Computed values

* substitutional tin on an titanium site in a-Ti42Si8N50, site average: PBEsol on r2SCAN geometries (remark: not checked against measurements; a learned potential made the glass) substitution energy (against bulk Sn and bulk Ti) 4.28 eV
* monoclinic ZrO2, cerium substituting for zirconium: HSE06 hybrid DFT (remark: not checked against measurements) emission width at 300 K (hole capture at charge -1) 0.69 eV